When In2GeTe4 [P-1] is calculated with r2SCAN+rVV10, the total magnetic moment per atom is 0.00 Bohr magnetons per atom.